Simulation summary

KAuC$_{2}$ [P4$_{2}$/mmc] (under biaxial strain of -2.4% in the (001) plane) was studied in GGA-PBEsol, where its energy relative to the unstrained cell equals 22.50 meV/atom and its mean in-plane stress, positive in tension equals -6.468 GPa.

Within PET-OMat-S (machine-learned potential), RbCsMgBr$_{4}$ [I4mm] is found to have an energy of formation of -1.79 eV per atom.

Within LAK, BaMgAl3 [I-4m2] is found to have a volume of 25.2 Å³ per atom.

Within GGA-PBEsol, CsLiZnSe$_{2}$ [I$\bar{4}$m2] is found to have a lowest optical phonon at the zone centre (negative if imaginary) of 58.39 cm⁻¹, a mean electronic relative permittivity of 5.401, a mean lattice thermal conductivity at 300 K of 1.921 W/(m K), a lattice thermal conductivity across the c axis at 300 K of 2.279 W/(m K), a mean lattice thermal conductivity at 300 K with a single isotope of each element of 1.963 W/(m K) and a long-wavelength refractive index (mean over directions) of 2.324.

FeIr$_{3}$ [Fmmm] was studied in r²SCAN+SOC, where its density of states within about 0.4 eV of the Fermi level equals 0.739 states/eV per atom, its largest spin moment on one atom equals 3.108 μB and its largest orbital moment on one atom, in size equals 0.066 μB.

Within PET-OMAD-S+D3(BJ) (machine-learned potential), Li$_{6}$S$_{2}$Se [I4/mmm] (under biaxial strain of +1.5% in the (001) plane) is found to have a volume of 15.2 Å³ per atom.

Sc4Sb2AsTe [Cmmm] was studied in r²SCAN, where its lowest optical phonon at the zone centre (negative if imaginary) equals 77.72 cm⁻¹.

Within PET-OMAD-S (machine-learned potential), Rb2LuGaBrCl5 [P1] (remark: doubtful) is found to have a volume of 30.5 Å³ per atom.

TaNbInC [P$\bar{6}$m2] was studied in GGA-PBEsol, where its volume equals 15.4 Å³ per atom.

Sr$_{6}$AsN [C2/m] (-2% strain applied along the [100] axis) was studied in r²SCAN, where its calculated band gap equals 0.00 eV.

Within rSCAN, NbCoCu$_{4}$ [F$\bar{4}$3m] (remark: doubtful: it includes the strain energy of another functional's geometry) is found to have an energy of formation of 0.14 eV per atom.

AuBO$_{2}$ [Cc] was studied in GGA-PBEsol (remark: doubtful), where its mean electronic relative permittivity equals 4.753 and its long-wavelength refractive index (mean over directions) equals 2.180.